1. TaS2, sheet: PET-MAD-S 1.6 (machine-learned potential) lowest optical-branch frequency at the BZ center (negative for an imaginary mode) 196.8 cm^-1
2. BaZnOSe in Pm: SevenNet-l3i5 (machine-learned potential) lowest optical-branch frequency at the BZ center (negative for an imaginary mode) 23.52 cm^-1
3. Tl$_{3}$AsS$_{3}$ in R3m, (11$\bar{2}$0) biaxial strain, ε = -1%: DFT (PBEsol) lowest optical-branch frequency at the BZ center (negative for an imaginary mode) 22.30 cm^-1
4. Ge3Si5 in Amm2: DFT (PBEsol) lowest optical-branch frequency at the BZ center (negative for an imaginary mode) 65.64 cm^-1
5. KIrIn in F$\bar{4}$3m: SevenNet-0 (machine-learned potential) lowest optical-branch frequency at the BZ center (negative for an imaginary mode) 99.59 cm^-1
6. α-quartz-type CO$_{2}$: DFT (PBEsol) lowest optical-branch frequency at the BZ center (negative for an imaginary mode) 197.7 cm^-1, mean electronic dielectric constant ε$_{∞}$ 3.485, n$_{avg}$ (long-wavelength limit, mean over directions) 1.867, birefringence (n$_{e}$ − n$_{o}$) 0.047; vs experiment: CO2 (solid, Pa-3): refractive index = 1.41 (at 589 nm)
7. hexagonal CdTe, +3% biaxial strain in (0001), no Poisson relaxation: Stillinger-Weber (force field) lowest optical-branch frequency at the BZ center (negative for an imaginary mode) 47.07 cm^-1
8. MgZn2Se3 in P3m1: DFT (PBEsol) lowest optical-branch frequency at the BZ center (negative for an imaginary mode) 29.32 cm^-1, mean electronic dielectric constant ε$_{∞}$ 6.437, n$_{avg}$ (long-wavelength limit, mean over directions) 2.537
9. h-BN in P6$_{3}$/mmc: GFN1-xTB (tight binding) lowest optical-branch frequency at the BZ center (negative for an imaginary mode) 18.85 cm^-1
10. ordered Mo$_{0.5}$W$_{0.5}$O$_{3}$ in P4/mmm, +1.5% biaxial strain in (001), no Poisson relaxation: DFT (PBE) lowest optical-branch frequency at the BZ center (negative for an imaginary mode) -427.6 cm^-1
11. ZrMo$_{3}$Si$_{4}$ in Pmm2: PET-OMat-S (machine-learned potential) (remark: doubtful: it relaxed to a cell whose proportions differ from the given one's by over 8%) lowest optical-branch frequency at the BZ center (negative for an imaginary mode) 64.36 cm^-1
12. ordered Al$_{1.5}$Ga$_{0.5}$O$_{3}$ in Cm: DFT (PBEsol) lowest optical-branch frequency at the BZ center (negative for an imaginary mode) 155.3 cm^-1
13. wurtzite InAs in P63mc, -4.5% biaxial strain in the (0001) plane: r²SCAN+D4 lowest optical-branch frequency at the BZ center (negative for an imaginary mode) 36.60 cm^-1
14. Pb$_{2}$ZrHfO$_{6}$ in P4mm: MACE-MPA-0 (machine-learned potential) lowest optical-branch frequency at the BZ center (negative for an imaginary mode) -57.25 cm^-1
15. LiPtGaCl$_{6}$ in P$\bar{3}$1c: MACE-MPA-0 (machine-learned potential) lowest optical-branch frequency at the BZ center (negative for an imaginary mode) -119.6 cm^-1
16. ThPd$_{2}$H$_{2}$ in P6/mmm: SevenNet-0 (machine-learned potential) (remark: doubtful: it relaxed to a cell whose proportions differ from the given one's by over 8%) lowest optical-branch frequency at the BZ center (negative for an imaginary mode) -45.31 cm^-1
17. TaCuAl2 in I4/mmm, on the lattice of TaTiAl2: PET-OMAD-S (machine-learned potential) lowest optical-branch frequency at the BZ center (negative for an imaginary mode) 46.35 cm^-1
18. CdRuPSb in R3m: PET-OMAD-S (machine-learned potential) lowest optical-branch frequency at the BZ center (negative for an imaginary mode) 19.00 cm^-1
19. ordered Ge$_{0.25}$Si$_{0.75}$O$_{2}$ in Immm, at a pressure of 8 GPa: DFT (r2SCAN) lowest optical-branch frequency at the BZ center (negative for an imaginary mode) 205.0 cm^-1
20. Pb$_{2}$Bi$_{2}$Te$_{5}$ in P$\bar{3}$m1: r²SCAN+rVV10 lowest optical-branch frequency at the BZ center (negative for an imaginary mode) 23.40 cm^-1
21. Cd3Hg2S3Se2 in R3m, -1.5% biaxial strain in the (0001) plane, other dimensions held: PET-MAD-S 1.6+D3(BJ) (machine-learned potential) lowest optical-branch frequency at the BZ center (negative for an imaginary mode) 14.20 cm^-1
22. CuPt-ordered In$_{0.5}$Ga$_{0.5}$Sb, at a pressure of 4 GPa: DFT (PBEsol) lowest optical-branch frequency at the BZ center (negative for an imaginary mode) 25.44 cm^-1
23. HfSiSe in P4/nmm: DFT (PBEsol) lowest optical-branch frequency at the BZ center (negative for an imaginary mode) 90.74 cm^-1
24. MoSi$_{2}$C$_{3}$ in P3m1: PET-OMat-S (machine-learned potential) lowest optical-branch frequency at the BZ center (negative for an imaginary mode) 64.90 cm^-1
25. H$_{2}$ZnO$_{2}$, two-dimensional crystal, +2% equibiaxial in-plane strain: PET-OMat-S (machine-learned potential) lowest optical-branch frequency at the BZ center (negative for an imaginary mode) 202.6 cm^-1
26. bulk Janus 3R-MoSSe, (0001) biaxial strain, ε = -1%: MACE-MPA-0+D3(BJ) (machine-learned potential) lowest optical-branch frequency at the BZ center (negative for an imaginary mode) 199.1 cm^-1
27. ordered K$_{0.5}$Li$_{0.5}$Te in P6$_{3}$/mmc, at a pressure of 0.5 GPa: DFT (PBE) lowest optical-branch frequency at the BZ center (negative for an imaginary mode) -40.17 cm^-1
28. fluorite-type MgF$_{2}$, under uniaxial strain of -3% in the [110] direction: DFT (PBEsol) lowest optical-branch frequency at the BZ center (negative for an imaginary mode) 206.2 cm^-1
29. CdSnO$_{3}$ in R32: MACE-MPA-0 (machine-learned potential) lowest optical-branch frequency at the BZ center (negative for an imaginary mode) 75.04 cm^-1
30. Hf$_{4}$CP$_{3}$ in Pmmm: MACE-MPA-0 (machine-learned potential) lowest optical-branch frequency at the BZ center (negative for an imaginary mode) 51.68 cm^-1
31. hcp Sn: SevenNet-0 (machine-learned potential) lowest optical-branch frequency at the BZ center (negative for an imaginary mode) 28.47 cm^-1
32. Ba$_{2}$AlNbO$_{6}$ in Fm$\bar{3}$m: PBE+D3(BJ) lowest optical-branch frequency at the BZ center (negative for an imaginary mode) 134.2 cm^-1